First-principles data

According to PBE, monoclinic TaY₂AsO₈ [Cm] has an electron band mass of 1.46 m0.